First-principles data

crystal & space group & system & theory & result \\
\hline
Cd$_4$P$_6$ICl & C2 & - & PBE & atomic volume 24.1 Å3/atom \\
InAlN2 & Pna21 & (100) surface, 5.8 Å film & PBE+D3(BJ) & electron affinity χ 3.95 eV \\